Simulation summary

r2SCAN meta-GGA predicts that Hf₆InMg (space group No. 123) has a plasma energy ħω_p of 2.57 eV, a square root of the mean-square Fermi velocity of 2.41 ×10⁵ m/s, a ρ·λ of 19.9 ×10⁻¹⁶ Ω m², a minimum plasma frequency of 2.55 eV, a plasma frequency along the direction where it is highest of 2.62 eV and a resistivity–mean free path product along the best axis of 19.8 ×10⁻¹⁶ Ω m².

HSE06 hybrid DFT gives CoRuS₄ (space group No. 14) a calculated Eg of 0.7 eV.

r2SCAN+rVV10 predicts that BeLi₂SiTe₄ (space group No. 82) has a nearest-neighbour bond length d(Be–Te) of 2.44 Å, a nearest-neighbour bond length d(Si–Te) of 2.52 Å and a nearest-neighbour bond length d(Li–Te) of 2.72 Å.

r2SCAN meta-GGA gives GaLa₂N₃ (space group No. 15) a compression modulus of 132 GPa.

r2SCAN meta-GGA predicts that GeLa₂Zn₃ (space group No. 69) has a volume of 23 A^3/atom.

r2SCAN meta-GGA predicts that Ir₄Ni₄Rh₃ (space group No. 71) has a bulk resistivity times mean free path along the axis where the product is largest of 21.6 ×10⁻¹⁶ Ω m².

HSE06 hybrid DFT predicts that ClH₂O₂Tm (space group No. 62) (remark: 4f levels left out) has a calculated smallest direct gap of 6.31 eV.

HSE06 hybrid DFT gives BrCrPo (space group No. 156) a calculated Eg of 0.4 eV.

r2SCAN meta-GGA predicts that Ag₄LaSc₃ (space group No. 123) has a bulk resistivity times mean free path along the axis where the product is largest of 16.4 ×10⁻¹⁶ Ω m².

r2SCAN meta-GGA gives Pd₆PtV₂ (space group No. 12) a largest local spin moment inside an integration sphere of 1.60 Bohr magnetons.

r2SCAN meta-GGA gives CuErSb₂ (space group No. 129) an absorption cross section per unit volume of a small sphere in water from 400 to 700 nm of 13 μm²/μm³ and an absorption cross section per unit volume of a small sphere in water from 700 to 1350 nm of 6.0 μm²/μm³.

r2SCAN+rVV10 gives HIO₄Zn (space group No. 9) a 2p orbital population per O atom (occupied states) of 5.0 and a band center ε_2p − E_VBM of occupied O states of -2.65 eV.